## (001)-(2×1) surface of Si0.25Ge0.75 strained to silicon (−3.0%), hydrogen-terminated away from the reaction site, reaction Si2H6(g) → SiH3* + SiH3* (dissociative adsorption) at the two atoms of one dimer (bare Si and bare Si), slab model with a 2.36 nm² lateral cell
r2SCAN+rVV10 results
remark: not checked against measurements; one random arrangement of the alloy
adsorption energy of the reactant before it reacts (negative values mean binding): -0.47 eV
energy of the product relative to the separated reactants: -2.63 eV

## ferroelectric Pca2_1 Hf0.5Zr0.5O2(111) film sandwiched between Ru(0001) electrodes under short-circuit conditions, 6-cation-layer ordered-alloy film, hcp Ru coherently strained to it, single domain, abrupt interfaces, cubic fluorite as the polarization reference, 1/2 F added at the top contact per cation of the outermost layer, polarized downward
HSE06 band edges on the r2SCAN+rVV10 line-up results
remark: this method missed its lab check
Φ_n (P pointing away from the interface): 2.18 eV
electron Schottky barrier height with polarization pointing toward the interface: 2.48 eV
p-type Schottky barrier with polarisation pointing away from the interface: 3.58 eV
E_F − E_V at the interface that the polarisation points towards: 3.29 eV

## gas-phase dissociation n-C3F7I → CF3CF2CFI + F, parent molecule: heptafluoro-1-iodopropane
PBE0-D3(BJ)//ωB97X-D3(BJ) results
remark: not checked against measurements
D_0: 4.64 eV

## rearranged form of fluorinated rutile TiO2(110), with terminal F and bridging F, after replacing 1.7 O per nm² by 2 F each, periodic surface cell, 1.15 nm² in area
rev-vdW-DF2//r2SCAN+rVV10 results
remark: a rebuilt layer, which a real surface needn't reach; sensitive to the slab's thickness
E_vac(modified) − E_vac(unmodified), each relative to the potential deep in the slab: -0.01 eV

## clean Si(001)-2×1, band of the symmetric C-H stretch of CH3 bonded to Si (one mode per cell) at the reacting site after the step SiH3CH3(g) → SiH2CH3* + H* (at neighbouring atoms of two dimers in one row (bare Ge and bare Ge)), 2.4 nm² cell
PBEsol results
remark: the product may have lower forms
average length of the bonds undergoing the stretching vibration: 1.104 Å

## NbH2(ads) → NbH(ads) + H(ads) on Si-terminated NbSi2(10-12)
harmonic transition-state theory on optB88-vdW//rev-vdW-DF2 results
remark: the same calculation in rev-vdW-DF2 missed its lab check on barriers; the surface itself rearranges
log10 k_f(200 °C) in s⁻¹: 8.5
log10 k_f(300 °C) in s⁻¹: 9.3
log10 k_f(400 °C) in s⁻¹: 9.9
log10 of the reverse rate constant in s⁻¹ at 300 °C, per site at unit coverages: 9.8

## α-cristobalite SiO2(101) surface with 4.9 single silanols/nm², etch step (*O)SiF3 + CF2(g) → SiF3-CF2-*O (CF2 inserting into the Si-O back bond; once the site has reacted with 2 HF), simulation box with 1.63 nm² in-plane area
rev-vdW-DF2//r2SCAN+rVV10 results
remark: r2SCAN+rVV10 missed its lab check on barriers
E_act (adsorbed reactants → TS): 0.70 eV
energy of the transition state with respect to the infinitely separated reactants: 0.36 eV
back-reaction barrier: 1.21 eV

## electron-impact cracking of GeCl2(NH3) gas to GeCl2⁺ + NH3 + 2e⁻
B2GP-PLYP-D3(BJ)//ωB97X-D3(BJ) results
remark: not checked against measurements
thermodynamic threshold energy at 0 K: 10.93 eV

## isolated slab with 4 metal-atom layers built from bulk non-polar Pbcn HfO2 in the (110) orientation, indexed in a 4.9 × 5.7 × 5.2 Å basis, double-sided H2O adsorption, 3 per side per 39 Å² cell
one-shot HSE06 on r2SCAN+rVV10 orbitals and geometries results
remark: this method missed its lab check; some molecules are loosely bound and turn easily; sensitive to the arrangement of H; the k-mesh can miss a band edge
bulk-referenced ionization potential (average of the two surfaces): 8.20 eV

## Au2La in No. 191, r2SCAN-relaxed structure
HSE06 + Boltzmann transport with a constant mean free path results
remark: the same calculation in r2SCAN missed its lab check; the lattice has imaginary phonons at 295 K in one or more functionals
ordinary low-field Hall coefficient R_H for B ∥ a at 295 K (negative for electrons): 0.929 ×10⁻¹⁰ m³/C
weak-field ordinary Hall constant at 295 K for a c-axis field (positive if hole-like): 0.377 ×10⁻¹⁰ m³/C
direction-averaged initial slope dρ_H/dB of the ordinary Hall resistivity at 295 K (negative if electron-like): 0.745 ×10⁻¹⁰ m³/C

## amorphous InGaZnO_x (In/Ga/Zn molar ratio 4/2/3), In atom (bonded to 4 O; to 5 O without the defect; 2.22 Å from the defect) at an O vacancy (charge +2; the missing O was bonded to 1 In, 1 Ga and 1 Zn; nearest metals Zn at 2.2 Å, In at 2.2 Å, Ga at 2.3 Å, Zn at 3.3 Å and In at 3.4 Å)
HSE06 on r2SCAN geometries results
remark: such values missed their lab check, which had only other elements; a learned potential made the glass
¹¹⁵In C_Q: 294 MHz

## single interstitial Ag atom in a-Ti42Si8N50, initially placed in the largest voids and relaxed, averaged over sites
r2SCAN results
remark: not checked against measurements; a learned potential made the glass; the glass settled further at some sites
formation energy in the Ag-rich limit (bulk Ag reference): 0.99 eV